Calculated properties

PBEsol predicts that Na₂CeYSe₄ [C2/m] has a volume per atom of 25.8 Å3/atom.
PET-OMat-S (machine-learned potential) predicts that Hf3Ge4Si2 [C222] has a volume per atom of 17.4 Å3/atom.
r2SCAN predicts that WC-type molybdenum monocarbide has a volume per atom of 10.3 Å3/atom.
PBE predicts that CdInGaSe₄ [I4̄] has a volume per atom of 28.4 Å3/atom.